With rev-vdW-DF2, we obtain for the neutral point defect v_Mo (next to 2 S and 4 Se) in MoSSe in Cm (supercell of 24 atoms) a computed occupied-unoccupied gap of 0.000 eV.
With r2SCAN meta-GGA, we obtain for In5P3Sb2 in Cm a computed occupied-unoccupied gap of 0.000 eV.
With HSE06 hybrid DFT, we obtain for a vanadium-on-Cd substitution in MgCdTe2 in R3m (+0.75% (0001) biaxial strain ({111} of the parent cubic lattice), 14.3% V-doped) a computed occupied-unoccupied gap of 1.545 eV, a total spin moment ms of the cell of 3 μ_B and a largest atomic spin magnetic moment of 2.599 μ_B.
Calculations on the neutral point defect Ta_V in Ta2VO6 in P4_2/mnm (supercell of 36 atoms) with GGA-PBE (remark: doubtful: the moment doesn't fit the electron count, so bands are partly filled on this k-mesh) yield a computed occupied-unoccupied gap of 0.000 eV.
With GGA-PBEsol, we obtain for the neutral point defect In_Sb in InAlPSb in P-4m2 (supercell of 32 atoms) a computed occupied-unoccupied gap of 0.000 eV.
Calculations on Cu substituting for Mg in MgSiO3 in P-1 (1 in 6) with PBE0 yield a computed occupied-unoccupied gap of 5.112 eV, a total spin moment ms of the cell of 1 μ_B and a largest atomic spin magnetic moment of 0.772 μ_B.
With PBE+D3(BJ), we obtain for a neutral Ga vacancy (site 2 of 2) in In3GaSe4 in P3m1 (48-atom cell) (remark: doubtful: the moment doesn't fit the electron count, so bands are partly filled on this k-mesh) a computed occupied-unoccupied gap of 0.000 eV.
Calculations on the point defect Se_Sb in Ga3PAsSb in P3m1 (1/4 substitution) with GGA-PBE yield a computed occupied-unoccupied gap of 0.000 eV.
With HSE06 hybrid DFT, we obtain for the neutral point defect v_Mo (next to 3 Se and 3 Te) in Mo2Se3Te in P3m1 (supercell of 24 atoms) (remark: doubtful: the k-points may have missed a band edge, or a crossing of bands) a computed occupied-unoccupied gap of 0.000 eV.
With r2SCAN meta-GGA, we obtain for the point defect B_C in Cs2PdC2 in P-3m1 (1/12 substitution) a computed occupied-unoccupied gap of 0.000 eV.
With GGA-PBE, we obtain for the neutral point defect v_Ga (site 4 of 6) in Ga2NP in P3m1 (supercell of 36 atoms) a computed occupied-unoccupied gap of 0.000 eV.
With r²SCAN+rVV10, we obtain for the point defect P_Ge (site 3 of 5) in Si3Ge5 in P3m1 (P doping level: 20%) a computed occupied-unoccupied gap of 0.000 eV.